First-principles data

[r2SCAN+rVV10] barium hydride bromide in P4/nmm, tetragonal: hole mass (in the ab plane) = 2.6 m_e, hole mass (along c) = 0.53 m_e
[r2SCAN] Mn in I4/mmm: states at the Fermi level per eV per atom of its element (Mn 3d) = 0.51